Computed values

With PBEsol+D3(BJ), we obtain for a free-standing 2D crystal of Sn₂S₃Se (P1̄) (2 layers) an ionization potential (IP) of 6.47 eV. With HSE12s, we obtain for a Hg₂ZnTe₃(112̄0) slab (P3m1) (4.5 Å film) an ionization potential (IP) of 5.66 eV. With PBEsol, we obtain for a BaRhBiO₆(112̄0) slab (P312) (8.1 Å film) an ionization potential (IP) of 6.02 eV. With r²SCAN, we obtain for a CuCoS₂(112̄0) slab (R3̄m) (14.9 Å film) an ionization potential (IP) of 5.60 eV. With r²SCAN, we obtain for an InSnBr₃(0001) slab (R3̄) (14.2 Å film) an ionization potential (IP) of 5.30 eV. With HISS+SOC, we obtain for a Ca₂AuO₂Br(112̄0) slab (R3̄m) (5.7 Å film) an ionization potential (IP) of 5.35 eV. With PBEsol+D3(BJ), we obtain for the (010) surface of Cs2Li3Br5 (C2/m) (4.3 Å film) an ionization potential (IP) of 6.50 eV. With PBEsol+D3, we obtain for a MgS₂(110) slab (Pa3̄) (8.6 Å film) an ionization potential (IP) of 5.20 eV. Calculations on the (100) surface of Cs3AuGe4 (Pmmn) (17.8 Å film) with PBEsol yield an ionization potential (IP) of 2.64 eV. Calculations on a β-Be₃N₂(101̄0) slab (7.4 Å film) with N12-SX yield an ionization potential (IP) of 5.55 eV. With rVV10, we obtain for a free-standing 2D crystal of BiSb₃Se₄Te₂ (Cm) (1 layer) an ionization potential (IP) of 5.75 eV. With HSE06+D3, we obtain for a sheet of CdSbO2F (P21/m) (1 layer) an ionization potential (IP) of 6.78 eV. Calculations on a Cd₄AsSe₂I(100) slab (I4̄2m) (9.3 Å film) with r²SCAN yield an ionization potential (IP) of 5.29 eV. Calculations on a free-standing 2D crystal of CrI₃ (R3̄) (2 layers) with LDA yield an ionization potential (IP) of 5.90 eV. With GAM, we obtain for the (010) surface of Rb2P2MnS6 (P21/c) (18.3 Å film) an ionization potential (IP) of 4.49 eV. With TM, we obtain for a GaAl₄P₄As(010) slab (Cm) (5.8 Å film) an ionization potential (IP) of 5.57 eV. Calculations on a Cd₂P₃I(010) slab (C2/c) (4.6 Å film) with r²SCAN yield an ionization potential (IP) of 4.44 eV. Calculations on the (100) surface of Sr2MgSb2 (Cmc21) (4.7 Å film) with r²SCAN yield an ionization potential (IP) of 3.79 eV. With MS1, we obtain for a BaSrMgAs₂(110) slab (Cmc2₁) (13.1 Å film) an ionization potential (IP) of 2.81 eV. Calculations on the N_{Se} defect (site 3 of 3) in a sheet of In₈Te₂Se₃S₃ (1 in 6) with r2SCAN+rVV10 (remark: doubtful) yield an ionization potential (IP) of 5.59 eV. With mBEEF, we obtain for a ZnGa₄As₄S(112̄0) slab (R3m) (6.0 Å film) an ionization potential (IP) of 5.53 eV. Calculations on a CdAlSbS(112̄0) slab (R3m) (4.3 Å film) with HSE06 yield an ionization potential (IP) of 5.94 eV. With LDA, we obtain for a free-standing 2D crystal of Ga₄Se₃S (Cm) (1 layer) (remark: doubtful) an ionization potential (IP) of 6.14 eV. With HSE06, we obtain for a BaSrCdPBi(110) slab (Cmc2₁) (13.3 Å film) an ionization potential (IP) of 2.94 eV.